Simulation summary

At the r²SCAN+rVV10 level, a cubic NaBr(110)/tetragonal CuInSe2(110) junction shows a work of separation W_sep of 0.579 J m-2, a minimum interfacial distance of 2.74 Å and an interfacial dipole energy of -1.07 eV.

According to r²SCAN+rVV10 with HSE06 band edges, an orthorhombic HfSi2(010) contact to hexagonal AlN(10-10), fit 2 (remark: this method failed a lab check: a barrier's change between two metals on one substrate) has an n-type Schottky barrier height of 2.43 eV and a p-type Schottky barrier height of 3.21 eV.

At the r²SCAN+rVV10 with HSE06 band edges level, a fcc Cu(110) contact to tetragonal HfO2(101), fit 3 (remark: this method failed a lab check: a barrier's change between two metals on one substrate) shows an n-type Schottky barrier height of 1.96 eV and a p-type Schottky barrier height of 4.35 eV.

At the r²SCAN+rVV10 level, an orthorhombic V2B3(010)/cubic TiC(100) junction shows a work of separation W_sep of 5.95 J m-2, a minimum interfacial distance of 1.95 Å and a contact potential difference of -0.510 eV.

According to DFT (r2SCAN), the Pt/InP(001) interface has a specific interface energy γi of -0.884 J m-2.

At the r²SCAN+rVV10 level, a tetragonal CdZnTe2(100) [zincblende (110)]/cubic CdF2(110) junction shows a work of separation W_sep of 0.551 J m-2, a minimum interfacial distance of 1.91 Å and an interfacial dipole energy of 1.15 eV.

According to r²SCAN+rVV10, R-3m B6As(10-11) on Pn-3m Cu2O(110), fit 3 has a work of separation W_sep of 1.34 J m-2, a minimum interfacial distance of 2.04 Å and an interfacial dipole energy of 0.733 eV.

At the DFT (r2SCAN) level, the a-HfO2–HfSc interface (remark: a learned potential made the glass; this method failed a lab check: effective work function on HfO₂) shows a Φm,eff of 3.38 eV.

At the r²SCAN+rVV10 level, a monoclinic NbSb2(10-1)/hexagonal TaB2(0001) junction, fit 3 shows a work of separation W_sep of 2.54 J m-2, a minimum interfacial distance of 2.63 Å and a contact potential difference of -0.0644 eV.

At the r²SCAN+rVV10 level, a trigonal Sc2C(0001)/monoclinic As2Se3(010) junction shows a minimum interfacial distance of 2.59 Å and an interfacial dipole energy of -0.374 eV.

According to DFT (r2SCAN), kagome Fe3Sn2 has a r²SCAN adhesion energy per unit area on zinc (0001) of 1.53 J m-2 and a wetting ratio Wad/2γ with Zn(0001) (r²SCAN) of 1.967.

At the r²SCAN+rVV10 level, Ru(0001) on top of LiGaO2(010) (β-NaFeO2 type) (remark: this method failed a lab check: a work of adhesion's change between two substrates) shows a work of separation W_sep of 1.73 J m-2, an effective work of adhesion min(W_sep, 2γ_metal) of 1.73 J m-2 and a contact angle θ of 118 degrees.

At the DFT (r2SCAN) level, NbSi2 on Ga2AsP(110) shows a specific interface energy γi of 1.27 J m-2.

At the r²SCAN+rVV10 level, In(101) on ZrO2-ended BaZrO3(001) (cubic perovskite structure) (remark: this method failed a lab check: a work of adhesion's change between two substrates) shows a work of separation W_sep of 0.640 J m-2, an effective work of adhesion min(W_sep, 2γ_metal) of 0.645 J m-2 and a contact angle θ of 75.6 degrees.

According to r²SCAN+rVV10, a tetragonal Dy2O2Te(102)/orthorhombic Ca2Ge(001) junction has a work of separation W_sep of 0.930 J m-2, a minimum interfacial distance of 2.25 Å and an interfacial dipole energy of -0.506 eV.

According to r²SCAN+rVV10, MgBr2 on BiITe has an interlayer adhesion energy of 9.47 meV/Å², a separation between the two sheets of 3.69 Å and an interface dipole potential step of -0.0819 eV.

At the r²SCAN+rVV10 with HSE06 band edges level, a bilayer with PdS2 on top of HfSSe (remark: this method failed a lab check: barrier for holes) shows a valence band offset ΔEv (positive if lower in PdS2) of 0.0317 eV.

At the r²SCAN+rVV10 level, a hexagonal Nb2AlC(0001)/cubic KMgF3(100) junction (remark: this method failed a lab check: work of separation) shows a work of separation W_sep of 0.896 J m-2.

At the r²SCAN+rVV10 level, a tetragonal Hf3Te2(001)/hexagonal Mg(10-10) junction shows a work of separation W_sep of 0.540 J m-2, a minimum interfacial distance of 2.94 Å and a contact potential difference of 0.572 eV.

At the DFT (r2SCAN) level, TiTaSi [Fddd] shows a density ρ of 9.02 g/cm^3, an energy relative to competing phases of -2 meV atom⁻¹, a cohesive energy per atom of 6.45 eV atom⁻¹ and a density of states at the Fermi level of 0.66 per eV per atom.

At the DFT (r2SCAN) level, the (110) Y2Ga7 surface [C2/m] shows a surface energy γ of 0.90 J m-2.

At the DFT (r2SCAN) level, the (101) surface of TiMo3 [Immm] shows a surface energy γ of 3.20 J m-2.

According to r²SCAN+rVV10 with HSE06 band edges, a B2 TiTc(111) contact to tetragonal Ba4As2O(001) (remark: this method failed a lab check: a barrier's change between two metals on one substrate) has an n-type Schottky barrier height of 0.0899 eV and a p-type Schottky barrier height of 1.04 eV.

At the r²SCAN+rVV10 with HSE06 band edges level, a hexagonal FeSn(10-10) contact to cubic Xe(100) (remark: this method failed a lab check: a barrier's change between two metals on one substrate) shows an n-type Schottky barrier height of 3.03 eV and a p-type Schottky barrier height of 3.94 eV.

At the r²SCAN+rVV10 level, a monoclinic ZrTe3(001)/hexagonal Nb3Se4(10-10) junction shows a work of separation W_sep of 0.928 J m-2, a minimum interfacial distance of 2.77 Å and a contact potential difference of 1.50 eV.

According to r²SCAN+rVV10, an orthorhombic SrH2(100)/cubic CuBr(110) junction has a work of separation W_sep of 1.04 J m-2, a minimum interfacial distance of 1.50 Å and an interfacial dipole energy of -0.602 eV.

According to r²SCAN+rVV10, I4/m Nb5Te4(110) on Fm-3m TiN(100) has a work of separation W_sep of 0.764 J m-2, a minimum interfacial distance of 2.91 Å and a contact potential difference of 1.07 eV.

At the r²SCAN+rVV10 level, a cubic MgPd(110)/tetragonal FePt(100) junction shows a work of separation W_sep of 3.33 J m-2, a minimum interfacial distance of 2.58 Å and a contact potential difference of -0.456 eV.

At the r²SCAN+rVV10 with HSE06 band edges level, Pnma SrCO3(001) on Fm-3m SnF3(111) shows a valence band offset ΔEv (positive if lower in SnF3) of -0.113 eV and a conduction band offset ΔEc (positive if lower in SnF3) of 2.32 eV.

According to DFT (r2SCAN), the a-HfSiO4–Au3Nb interface (remark: a learned potential made the glass; this method failed a lab check: effective work function on HfO₂) has a Φm,eff of 4.70 eV.

At the DFT (r2SCAN) level, the YSi/AlSb(001) interface shows a specific interface energy γi of 0.169 J m-2.

According to r²SCAN+rVV10, a fcc Cu(111)/tetragonal TaP(103) junction has a work of separation W_sep of 2.89 J m-2, a minimum interfacial distance of 2.22 Å and a contact potential difference of -0.0453 eV.